We ran r²SCAN+rVV10 on AlN(0001) after 4.0 HCl per nm² adsorb on a surface having three Al–OH and one Al–H₂O per four top-layer Al atoms (1.00 nm² cell) (remark: a rebuilt layer, which a real surface needn't reach; the polar slab has an unscreened field; the starting surface has a lower form) and found that its q_N from Bader analysis before modification, averaged over surface N that will bond to 1 added H is -2.49 e, its mean atoms-in-molecules (AIM) Bader charge after the modification for surface N having 1 added H in its coordination shell is -2.08 e, its mean d(N–Al) of intact back bonds, pre-modification, surface N receiving 1 added H is 1.885 Å and its average backbond length to Al after the modification for surface N bound to 1 of the added H (intact backbonds only) is 1.883 Å.
We ran r²SCAN+rVV10 on initially bare Ag(100), after adsorbing 12.0 O per nm² (1.33 nm² cell) (remark: a rebuilt layer, which a real surface needn't reach) and found that its q_Ag from Bader analysis before modification, averaged over surface Ag that will bond to 2 added O is 0.00 e, its mean atoms-in-molecules (AIM) Bader charge after the modification for surface Ag having 2 added O in its coordination shell is 0.44 e, its mean Ag–Ag back-bond length before modification, for back bonds that stay intact, surface Ag bonded to 2 of the added O is 2.875 Å and its post-modification average Ag–Ag back-bond distance (unbroken bonds) at surface Ag sites with 2 added O is 3.034 Å.
We ran r²SCAN+rVV10 on initially bare GaN(101̄0), after replacing 3.0 N per nm² by 3 F each (0.99 nm² cell) and found that its q_Ga from Bader analysis before modification, averaged over surface Ga that will bond to 1 added F is 1.64 e, its mean atoms-in-molecules (AIM) Bader charge after the modification for surface Ga having 1 added F in its coordination shell is 1.75 e, its mean d(Ga–N) of intact back bonds, pre-modification, surface Ga receiving 1 added F is 1.924 Å and its average backbond length to N after the modification for surface Ga bound to 1 of the added F (intact backbonds only) is 1.921 Å.
We ran r²SCAN+rVV10 on initially bare ZrN(100), after adsorbing 14.3 S per nm² (0.84 nm² cell) (remark: a rebuilt layer, which a real surface needn't reach; its electronic state is in doubt; the slab may be too thin) and found that its mean q_Bader(N) before modification, lifted surface N bonded to 1 added S atoms is -1.93 e, its ⟨q_Bader⟩ after modification, lifted surface N bonded to 1 added S is -1.48 e, its ⟨d(N–Zr)⟩ before modification (unbroken back bonds, lifted surface N bound to 1 added S) is 2.293 Å and its average length of the intact N–Zr back bonds after surface modification (lifted surface N bonded to 1 added S) is 2.155 Å.
We ran r²SCAN+rVV10 on F/Au(111) with 6.9 F atoms nm⁻² adsorbed on the originally clean surface (0.87 nm² cell) (remark: a rebuilt layer, which a real surface needn't reach) and found that its q_Au from Bader analysis before modification, averaged over surface Au that will bond to 1 added F is -0.03 e, its mean atoms-in-molecules (AIM) Bader charge after the modification for surface Au having 1 added F in its coordination shell is 0.24 e, its mean Au–Au back-bond length before modification, for back bonds that stay intact, surface Au bonded to 1 of the added F is 2.907 Å and its post-modification average Au–Au back-bond distance (unbroken bonds) at surface Au sites with 1 added F is 2.880 Å.
When initially bare tetragonal SrTiO3(001), SrO-ended, after replacing 14.9 O per nm² by S (1.21 nm² cell) is calculated with r²SCAN+rVV10 (remark: a rebuilt layer, which a real surface needn't reach; the slab may be too thin), the mean q_Bader(Sr) before modification, lifted surface Sr bonded to 4 added S atoms is 1.61 e and the ⟨q_Bader⟩ after modification, lifted surface Sr bonded to 4 added S is 1.54 e.